Simulation summary

formula, space group, theory, calculated band gap with spin-orbit coupling [eV]
GaZn2AuSr, "Imm2, no. 44", DFT-r2SCAN, 0.00
AgPtSr2, "P4/mmm, no. 123", DFT-r2SCAN, 0.00
RuTaP, "Pnma, no. 62", DFT-HSE06, 0.00
Pd2TaMg, "P4/mmm, no. 123", DFT-r2SCAN, 0.00
RhPt9Al2, P4/mmm, DFT-r2SCAN, 0.00
Zn2AuMgLa, "Imm2, no. 44", DFT-r2SCAN, 0.00
NiSrSb, "P-6m2, no. 187", r²SCAN+rVV10, 0.00
WNbSe5, "P21/m, no. 11", DFT-HSE06, 0.00